{"formula": "CSi5Sn2", "sg": "P-42m, #111", "xc": "HISS", "density of states within about 0.2 eV of the Fermi level [states/eV per atom]": 0.064, "shear modulus (Hill average) [GPa]": 64.91, "Young's modulus (Hill average) [GPa]": 159.9, "elastic constant C11 [GPa]": 160.3, "elastic constant C12 [GPa]": 68.70, "elastic constant C13 [GPa]": 65.21}
{"formula": "Ba4ZnCd", "sg": "Cmmm", "case": "-3% biaxial strain in the (001) plane", "xc": "PBEsol", "density of states within about 0.2 eV of the Fermi level [states/eV per atom]": 1.058, "energy relative to the unstrained cell [meV/atom]": 8.242, "mean in-plane stress, positive in tension [GPa]": -1.102}
{"formula": "Al2GaP3", "sg": "Immm, #71", "case": "keeping the GaAl2As3 lattice", "xc": "PBEsol", "density of states within about 0.2 eV of the Fermi level [states/eV per atom]": 0.509}
{"formula": "AgInSe2", "sg": "P3m1, #156", "xc": "OFR2", "density of states within about 0.2 eV of the Fermi level [states/eV per atom]": 0.177}
{"formula": "Ge3SiTi2", "sg": "Cm, #8", "xc": "SCAN", "density of states within about 0.2 eV of the Fermi level [states/eV per atom]": 0.512}
{"formula": "PtTe5", "sg": "P2/m", "case": "+1.12% shear strain between [010] and [100]", "xc": "HSEsol", "density of states within about 0.2 eV of the Fermi level [states/eV per atom]": 0.127, "energy relative to the unstrained cell [meV/atom]": 0.414, "shear stress [GPa]": 0.440}
{"formula": "ScO2", "sg": "P-1", "case": "+1% uniaxial strain along [001]", "xc": "WC", "density of states within about 0.2 eV of the Fermi level [states/eV per atom]": 0.319}
{"formula": "Au2InPdSn2", "sg": "R3m, #160", "xc": "AM05", "density of states within about 0.2 eV of the Fermi level [states/eV per atom]": 0.395}
{"formula": "Ti3Cu2", "sg": "I4/mmm", "case": "at 8 GPa", "xc": "r2SCAN", "density of states within about 0.2 eV of the Fermi level [states/eV per atom]": 0.965}
{"formula": "NiP2", "sg": "Pnnm, #58", "xc": "HSE06", "density of states within about 0.2 eV of the Fermi level [states/eV per atom]": 0.134}
{"formula": "Hg4Se5Sn", "sg": "I4/mmm, #139", "xc": "mBEEF", "density of states within about 0.2 eV of the Fermi level [states/eV per atom]": 0.268}
{"formula": "NiTi2W", "sg": "P4/mmm, #123", "xc": "LAK", "density of states within about 0.2 eV of the Fermi level [states/eV per atom]": 0.827, "mean Fermi velocity [10⁵ m/s]": 3.696}
{"formula": "GeRuV", "sg": "P-6m2, #187", "xc": "PBEsol", "density of states within about 0.2 eV of the Fermi level [states/eV per atom]": 0.737, "mean Fermi velocity [10⁵ m/s]": 4.012, "shear modulus (Hill average) [GPa]": 70.31, "Young's modulus (Hill average) [GPa]": 190.8, "elastic constant C11 [GPa]": 392.5, "elastic constant C12 [GPa]": 267.1}
{"formula": "Ti3AuN", "sg": "Pm-3m", "case": "+3% biaxial strain in the (001) plane", "xc": "PBEsol", "density of states within about 0.2 eV of the Fermi level [states/eV per atom]": 0.881, "spin polarisation near the Fermi level [%]": 18.74, "largest spin moment on one atom [μB]": 0.201, "energy relative to the unstrained cell [meV/atom]": 24.58, "mean in-plane stress, positive in tension [GPa]": 9.771}
{"formula": "PdTa", "sg": "P4/nmm, #129", "case": "uniaxially strained by +1.6% along [100], zero transverse strain", "xc": "PBEsol", "density of states within about 0.2 eV of the Fermi level [states/eV per atom]": 0.558, "mean Fermi velocity [10⁵ m/s]": 4.411, "energy relative to the unstrained cell [meV/atom]": 3.666, "uniaxial stress, positive in tension [GPa]": 4.384}
{"formula": "Ni2CuIn", "sg": "P4/mmm", "case": "on the lattice of Pd2CuIn", "xc": "LDA", "density of states within about 0.2 eV of the Fermi level [states/eV per atom]": 0.402, "mean Fermi velocity [10⁵ m/s]": 3.847, "largest spin moment on one atom [μB]": 0.000}
{"formula": "AlHf2Si2", "sg": "Immm, #71", "xc": "LDA", "density of states within about 0.2 eV of the Fermi level [states/eV per atom]": 0.408}
{"formula": "B4Ni2Ta", "sg": "Immm, #71", "xc": "HSE06", "density of states within about 0.2 eV of the Fermi level [states/eV per atom]": 0.244}
{"formula": "CN3Zr4", "sg": "Cmmm, #65", "xc": "AM05", "density of states within about 0.2 eV of the Fermi level [states/eV per atom]": 0.295}
{"formula": "N2Ti3W", "sg": "Imm2, #44", "xc": "HSE06", "remark": "doubtful: the average over energy may be far from the value at the Fermi level itself, and can even change the other way", "density of states within about 0.2 eV of the Fermi level [states/eV per atom]": 0.454}
{"formula": "Ca2LuO6W", "sg": "C2/m, #12", "case": "keeping the Sr2LuWO6 lattice", "xc": "AM05", "density of states within about 0.2 eV of the Fermi level [states/eV per atom]": 0.458}
{"formula": "Cu3W", "sg": "Pmm2, #25", "xc": "BEEF-vdW", "density of states within about 0.2 eV of the Fermi level [states/eV per atom]": 0.627, "mean Fermi velocity [10⁵ m/s]": 3.221}
{"formula": "AlIn3N3P", "sg": "P3m1, #156", "xc": "LDA", "density of states within about 0.2 eV of the Fermi level [states/eV per atom]": 0.090}
{"formula": "In5Sr", "sg": "P6/mmm, #191", "xc": "HSE06", "density of states within about 0.2 eV of the Fermi level [states/eV per atom]": 0.481}
{"formula": "PtRh", "sg": "P-6m2, #187", "xc": "r2SCAN", "density of states within about 0.2 eV of the Fermi level [states/eV per atom]": 2.033, "mean Fermi velocity [10⁵ m/s]": 3.064, "Drude plasma energy (mean over directions) [eV]": 7.430, "Drude plasma energy (in the basal plane) [eV]": 7.404, "Drude plasma energy (along c) [eV]": 7.482, "resistivity times mean free path, ρλ (mean over directions) [10⁻¹⁶ Ω m²]": 4.012}
{"formula": "HfNiSi3Zr", "sg": "Amm2, #38", "xc": "LDA", "density of states within about 0.2 eV of the Fermi level [states/eV per atom]": 0.592}
{"formula": "CdOSZn", "sg": "P4/nmm, #129", "xc": "WC", "density of states within about 0.2 eV of the Fermi level [states/eV per atom]": 0.219}
{"formula": "AgTi4", "sg": "I4/mmm", "case": "+3% shear strain between [100] and [001]", "xc": "r2SCAN+rVV10", "density of states within about 0.2 eV of the Fermi level [states/eV per atom]": 1.192, "energy relative to the unstrained cell [meV/atom]": 3.407, "shear stress [GPa]": 2.202}
{"formula": "Mg3Se5Sn2", "sg": "R-3m, #166", "case": "keeping the Mg3Zn2Se5 lattice", "xc": "PBEsol", "density of states within about 0.2 eV of the Fermi level [states/eV per atom]": 0.034}
{"formula": "Cr4N", "sg": "Cmmm", "case": "at 2.5 GPa", "xc": "LDA", "density of states within about 0.2 eV of the Fermi level [states/eV per atom]": 1.104}
{"formula": "LaPtP", "sg": "P63/mmc", "case": "on the lattice of LaPtAs", "xc": "PBEsol", "density of states within about 0.2 eV of the Fermi level [states/eV per atom]": 0.307, "Drude plasma energy (mean over directions) [eV]": 1.868, "Drude plasma energy (in the basal plane) [eV]": 2.144, "Drude plasma energy (along c) [eV]": 1.129, "resistivity times mean free path, ρλ (mean over directions) [10⁻¹⁶ Ω m²]": 57.57, "resistivity times mean free path, ρλ (in the basal plane) [10⁻¹⁶ Ω m²]": 45.59}
{"formula": "Ni4SbSc", "sg": "F-43m, #216", "xc": "AM05", "remark": "doubtful: the average over energy may be far from the value at the Fermi level itself, and can even change the other way", "density of states within about 0.2 eV of the Fermi level [states/eV per atom]": 1.005}